DFT results

adsorbed OH on clean GaAs(110), molecular adsorption, coverage 0.74 nm⁻² by r2SCAN+rVV10 (remark: this method missed its lab check) => binding energy to the surface (negative if bound) -2.63 eV
RuO3 adsorbed on Al-terminated RuAl(100) precovered with 16.7 O per nm², 1.07 nm² cell by r2SCAN+rVV10//rev-vdW-DF2 (remark: the same calculation in rev-vdW-DF2 missed its lab check on clean surfaces; the surface itself rearranges; the layer rearranges into a lower form than its reference; an adsorbed state may be short-lived; the layer has a lower arrangement that the search missed) => ΔE_ads (negative for stable adsorption) -3.57 eV, change in E_ads with respect to the pristine surface (positive = less strongly bound) 3.33 eV
SiH2Cl2 on β-Ga2O3(010) with a fluorinated surface of 2.9 terminal and 8.7 bridging F per nm², molecular adsorption, coverage 0.73 nm⁻² by RPBE-D3//r2SCAN+rVV10 (remark: not checked against measurements; the surface is metastable, as it has a lower form; at best metastable, as a reacted form is lower in r2SCAN+rVV10) => binding energy to the surface (negative if bound) -0.29 eV
iPrOH adsorbed on bare α-Al2O3(0001), coverage 0.73 per nm², intact by HSE06-D3//r2SCAN+rVV10 => binding energy to the surface (negative if bound) -1.87 eV